* atomic F adsorbed on α-cristobalite SiO2(101) with 2.4 OSiMe3 and 2.4 OH per nm², coverage of 0.61 × 10¹⁴ cm⁻²: r2SCAN+rVV10 (remark: not checked against measurements; distant slab atoms move, so it may depend on the cell's size; one of several forms of this termination; at best metastable, as a reacted form is lower in r2SCAN+rVV10) energy of adsorption, negative when adsorption is favorable -1.33 eV, Ead referenced to 0.5 F2 -0.47 eV
* CH3C(CH2)CH3 adsorbed on Ru(10-15): RPBE//rev-vdW-DF2 (remark: the same calculation in rev-vdW-DF2 missed its lab check) Ead (negative = bound) -0.70 eV, formation energy relative to CH4(g) and H2(g) 2.98 eV
* HfCl4/chlorinated m-HfO2(-111) with 2.3 terminal + 6.9 bridging Cl nm⁻², molecular adsorption, coverage 0.76 nm⁻²: RPA+rSE@PBEsol//r2SCAN+rVV10 (remark: not checked against measurements) energy of adsorption, negative when adsorption is favorable -0.59 eV
* H2 adsorbed on bare Ge(100), with buckled dimers (p(2×2)), coverage 0.78 per nm², intact: RPBE-D3//r2SCAN+rVV10 (remark: the same calculation in r2SCAN+rVV10 missed its lab check) energy of adsorption, negative when adsorption is favorable -0.06 eV
* Sn(tBu)(NMe2)3 adsorbed on hydroxylated α-Al2O3(0001), with 15.3 bridging OH per nm², molecular adsorption, coverage 0.73 nm⁻²: HSE06-D3//r2SCAN+rVV10 (remark: not checked against measurements) energy of adsorption, negative when adsorption is favorable -1.19 eV
* Si(100)-(2×1) with one Cl on each dimer atom, with adsorbed AlMe3, molecular adsorption, coverage 0.85 nm⁻²: rev-vdW-DF2//r2SCAN+rVV10 (remark: not checked against measurements; counts from the monomer, though the vapour can be largely dimers; at best metastable, as a reacted form is lower in r2SCAN+rVV10) energy of adsorption, negative when adsorption is favorable -0.34 eV
* phenol adsorbed on hydroxylated anatase TiO2(001), with 4.7 terminal OH per nm², coverage 0.78 per nm², intact: HSE06-D3//r2SCAN+rVV10 (remark: not checked against measurements; the real surface's reconstruction is left out) energy of adsorption, negative when adsorption is favorable -1.09 eV
* MoOF/Mo(110) adsorption system: rev-vdW-DF2 (remark: this method missed its lab check) Ead (negative = bound) -5.60 eV, reaction energy to form it from solid molybdenum and gaseous HF, H2O and H2 -2.06 eV
* SiH4/a-Si3N4 (4.3 F nm⁻², 4.3 NH nm⁻²), molecular adsorption, coverage 0.86 nm⁻²: RPBE-D3//r2SCAN+rVV10 (remark: not checked against measurements; one small patch, and a learned potential made the glass; the surface is metastable, as it has a lower form) energy of adsorption, negative when adsorption is favorable -0.30 eV
* TaBr5 on Al3Ta(110) with Al termination and an Br precoverage of 7.2 per nm², supercell area of 1.4 nm²: RPBE//rev-vdW-DF2 (remark: the same calculation in rev-vdW-DF2 missed its lab check on clean surfaces; the surface itself rearranges; may include a further rebuilding of the surface) Ead (negative = bound) 0.32 eV
* atomic F adsorbed on Ir(211): optB88-vdW//rev-vdW-DF2 (remark: the same calculation in rev-vdW-DF2 missed its lab check) Ead (negative = bound) -4.22 eV, formation energy relative to HF(g) and H2(g) -0.42 eV
* (CH3)3SiN(CH3)2 adsorbed on bare Pt(111), molecular adsorption, coverage 0.94 nm⁻²: rev-vdW-DF2 (remark: the same calculation in r2SCAN+rVV10 missed its lab check) energy of adsorption, negative when adsorption is favorable -1.24 eV